Hf<sub>3</sub>Cu<sub>2</sub>Zn<sub>3</sub> (#189), Fe on the Cu site (FeCu), 1/6 substitution | r²SCAN+rVV10 | substitution energy -0.1 eV
Ba<sub>2</sub>WAlO<sub>6</sub> (#225), Ga on the Al site (GaAl), 1/4 substitution | r²SCAN+SOC | density of states within about 0.4 eV of the Fermi level 0.432 states/eV per atom
FrTlCl3 (Fm-3m), Sn substituting for Tl (site 1 of 2), 1 in 8 | r²SCAN (remark: doubtful) | substitution energy -0.8 eV
Co<sub>5</sub>Cu (11-20) (#187), 7.4 Å thick | PBEsol | magnetic moment 1.4 μB/atom
MgCd2S3 (Immm), (001) surface, 11.3 Å film | rev-vdW-DF2 | calculated smallest direct gap 0.485 eV
La<sub>2</sub>TeH<sub>4</sub> (#166), P on the Te site (PTe), dopant: P, 25% | LDA (remark: doubtful: the moment doesn't fit the electron count, so bands are partly filled on this k-mesh) | net spin moment of the cell 0.778 μB | largest spin moment on one atom 0.501 μB
In<sub>3</sub>GaAs<sub>2</sub>Sb<sub>2</sub> (#25), Al on the In site (AlIn) (site 2 of 2), 1/12 substitution | HSE06 (remark: doubtful: it includes the strain energy of another functional's geometry) | substitution energy -0.3 eV
FeCoRh<sub>2</sub>As<sub>4</sub> (#9) | LDA | density of states within about 0.4 eV of the Fermi level 0.515 states/eV per atom
Ti<sub>3</sub>Ni<sub>4</sub> (#148), Lu on the Ti site (LuTi), 1/12 substitution | PBEsol | substitution energy 0.3 eV
Sc6TeO12 (R-3), Pb substituting for Sc, 1 in 12 | PBEsol (remark: doubtful: the cell isn't fully relaxed) | net spin moment of the cell 0.926 μB | largest spin moment on one atom 0.174 μB
Ta3NbRh12 (Im-3m) | r²SCAN | volume 14 Å³/atom
RhCu<sub>2</sub>In (100) (#119), 7.8 Å thick | r²SCAN | surface energy 1.6 J/m2